Compound & System & Theory & Remark & Thermodynamic threshold (T = 0 K) [eV] \\
\hline
polar dissociation of an isolated SiHClI molecule to SiHCl⁺ and I⁻ by electron impact & - & PBE0-D3(BJ)//ωB97X-D3(BJ) & not checked against measurements & 8.18 \\
Cl atom loss on electron ionization of gaseous AuCl(N$_{2}$) leaving a rearranged Au(N$_{2}$)⁺ cation and 2 free electrons & - & B2GP-PLYP-D3(BJ)//ωB97X-D3(BJ) & not checked against measurements & 12.21 \\
gas-phase dissociative electron attachment e⁻ + Si(OMe)3(OiPr) → Si(OMe)2(OiPr) + OCH3⁻ & - & r2SCAN-D4//ωB97X-D3(BJ) & not checked against measurements & 3.57 \\
gas-phase EI fragmentation pathway PH$_{2}$I + e⁻ → PHI + H⁺ + 2e⁻ & - & PBE0-D3(BJ)//ωB97X-D3(BJ) & not checked against measurements & 16.76 \\
polar dissociation of an isolated FeH(CO)$_{2}$ molecule to Fe(CO)$_{2}$⁺ and H⁻ by electron impact & - & B2GP-PLYP-D3(BJ)//ωB97X-D3(BJ) & not checked against measurements; a ground state's spin is unsure; spin-contaminated & 7.92 \\
gas-phase dissociative electron attachment e⁻ + SeCl(OiPr) → Se(OiPr)⁻ + Cl & - & ωB97M-V//ωB97X-D3(BJ) & not checked against measurements & 0.82 \\
gas-phase dissociative electron attachment e⁻ + SiH3(dmae) → SiH2(dmae) + H⁻ & dmae: 2-dimethylaminoethoxo & PBE0-D3(BJ)//ωB97X-D3(BJ) & not checked against measurements & 3.02 \\
gas-phase DEA channel CoCl$_{2}$(PH$_{3}$) + e⁻ → CoCl$_{2}$⁻ + PH$_{3}$ & - & PBE0-D3(BJ)//ωB97X-D3(BJ) & not checked against measurements & -1.67 \\
gas-phase dissociative ionization e⁻ + SiF3(OSiMe3) → SiF3 + OSiMe3⁺ (rearranged) + 2 e⁻ & - & ωB97M-V//ωB97X-D3(BJ) & not checked against measurements & 12.25 \\
the gas-phase ion-pair formation e⁻ + SiMe(NEt2) → SiMe⁻ + NEt2⁺ (rearranged) + e⁻ & - & ωB97M-V//ωB97X-D3(BJ) & not checked against measurements & 8.40 \\
dissociative ionization of gaseous RuH(PF$_{3}$) by electron impact to give RuH + PF$_{3}$⁺ + 2 e⁻ & - & CCSD(T)//ωB97X-D3(BJ) & not checked against measurements & 13.46 \\
the gas-phase dissociative ionization e⁻ + SnHBr3 → SnHBr2⁺ + Br + 2 e⁻ & - & ωB97M-V//ωB97X-D3(BJ) & not checked against measurements & 11.04 \\
gas-phase dissociative electron attachment e⁻ + NiCpH → NiH + Cp⁻ & - & CCSD(T)//ωB97X-D3(BJ) & not checked against measurements & 1.33 \\
gas-phase dissociative ionization e⁻ + GaMeI2 → GaMeI + I⁺ + 2 e⁻ & - & r2SCAN-D4//ωB97X-D3(BJ) & not checked against measurements & 13.43 \\
dissociative attachment of a free electron to RhFCl (gas phase, products RhF⁻ and Cl) & - & B2GP-PLYP-D3(BJ)//ωB97X-D3(BJ) & not checked against measurements; a ground state's spin is unsure & 2.20 \\
Co⁻ production from gas-phase CoO by electron attachment with O atom loss & - & ωB97M-V//ωB97X-D3(BJ) & not checked against measurements; unsure, as CCSD(T) disagrees & 3.06 \\